Calculated properties

At the DD-r²SCAN level, Ni_{B} in c-boron arsenide (ground-state structure at each charge state q) (remark: not checked against measurements) shows an isotropic elastic dipole in charge state 0 (positive for lattice expansion) of 9.4 eV.